{"compound": "TiZrCN (110) surface", "space_group": "P4/mmm", "system": "11.2 Å thick", "method": "PBEsol", "WF [eV]": 3.19}
{"compound": "skutterudite RhSb3 (110) surface", "system": "16.3 Å thick", "method": "LDA", "WF [eV]": 4.77}
{"compound": "Heusler TiCo2Sn", "space_group": "Fm-3m", "system": "(110) surface, 8.5 Å film", "method": "PBEsol", "DOS within ~0.2 eV of E_F [states/eV per atom]": 0.789, "DOS spin polarization near E_F [%]": 4.38, "largest local spin magnetic moment μ_spin [μB]": 0.655}
{"compound": "GaS", "space_group": "P-6m2", "system": "sheet, 3 layers", "method": "PBE+D3(BJ)", "energy of cleavage [J/m2]": 0.29}
{"compound": "15R-ZnS", "space_group": "R3m", "system": "(11-20) surface, 3.8 Å film", "method": "HSE06+D4", "calculated lowest direct band-gap energy E_dir [eV]": 4.104, "experiment": "bulk ZnS (zincblende, F-43m): band gap = 3.66 eV (300 K)"}
{"compound": "SnBiSbTe4", "space_group": "R3m", "method": "r²SCAN", "calculated lowest direct band-gap energy E_dir [eV]": 0.418}
{"compound": "Zr3N2", "space_group": "R-3c", "system": "C_N center, substituted fraction x = 1/12", "method": "r²SCAN", "cell parameter a [Å]": 5.658, "lattice parameter c [Å]": 15.75, "doped-site bond distance d_avg, averaged over the 6 nearest neighbours [Å]": 2.306, "lattice volume change on a per-atom basis [%]": 0.548}
{"compound": "AgCuPdSn (100) surface", "space_group": "Pmn21", "system": "6.8 Å thick", "method": "PBEsol", "WF [eV]": 4.68}
{"compound": "Pb2ZrHfO6", "space_group": "P4mm", "method": "PBE", "cell parameter a [Å]": 4.155, "lattice parameter c [Å]": 8.533, "theoretical density [g/cm³]": 8.793, "avg. NN distance r_NN [Å]": 2.153, "mean interatomic distance between hafnium and its 6 nearest neighbouring atoms [Å]": 2.102}
{"compound": "HfZrS4", "space_group": "C2/m", "system": "sheet, 1 layer", "method": "r2SCAN+D3(BJ)", "hole effective mass (harmonic mean over directions) [m_e]": 0.274}
{"compound": "Y3In2Al2GaN8", "space_group": "Cm", "system": "Ti_Y center (site 3 of 3), substituted fraction x = 1/6", "method": "r2SCAN+D3(BJ)", "energy of substitution [eV]": 0.15}
{"compound": "TaNbC2", "space_group": "P-6m2", "system": "(11-20) surface, 5.5 Å film", "method": "PBE", "DOS within ~0.2 eV of E_F [states/eV per atom]": 0.256}